oxygen vacancy near the GeO<sub>2</sub>/Ge(001) interface (5.1 Å into the amorphous GeO2 from interface 2, total charge 0, reaction: Ge-Ge + a free H atom → Ge• + H-Ge, or a bridge of H) was studied in RPBE (remark: one path at one site in one model; a doubtful saddle; may include a change elsewhere in the stack; no saddle lies above both ends; not checked against measurements), where its E<sub>TS</sub> − E<sub>FS</sub> equals 2.20 eV.
Within r2SCAN+rVV10, a gain peak (mostly the N-C stretch of CH2 bonded to C and N) in the infrared difference spectrum (after less before, reacting groups only, field normal to the surface, 20 cm-1 line width) of the step Si-H* + Hf(NEtMe)4 → Si-Hf(NEtMe)3* + HNEtMe on hydrogen-terminated Si<sub>0.5</sub>Ge<sub>0.5</sub>(100) (2×1 reconstruction, one hydrogen atom at each end of every dimer) (A<sub>cell</sub> = 1.2 nm²) (remark: one random arrangement of the alloy; the product may have lower forms) is found to have a harmonic frequency ω of 1180 cm⁻¹.
Within rev-vdW-DF2, the band of the antisymmetric N-C stretch of CH3 bonded to N (mixed with the rock of CH3 bonded to N; the higher in wavenumber of 2 such; 3 modes per cell) at the reacting site after the step N-H* + Hf(NMe2)4 → N-Hf(NMe2)3* + HNMe2 on a-Si<sub>3</sub>N<sub>4</sub> surface model with NH<sub>2</sub> and NH terminations (areal densities of 4.3 and 4.3 nm⁻², respectively) (A<sub>cell</sub> = 1.2 nm²) (remark: not checked against measurements; one small patch, and a learned potential made the glass; the product may have lower forms) is found to have an infrared band strength per cell for out-of-plane polarisation of 10 km/mol.
the reaction in which Br<sub>2</sub> in water oxidizes the indium–phosphorus bond of the InP model cluster InCl<sub>2</sub>(H<sub>2</sub>O)-PH<sub>2</sub> (3 more waters included explicitly, 1 mol dm⁻³ etchant, oxidation proceeds stepwise) was studied in ωB97M-V/C-PCM//B3LYP-D4 (remark: this method missed its lab check; no saddle was found, so a constrained structure stands in for it; includes the metal's uptake of water; the metal may hold too few waters), where its Gibbs energy of TS-1 relative to the free reactants, P-Br forms and Br-Br breaks, at 25 °C equals 5.8 kJ mol⁻¹.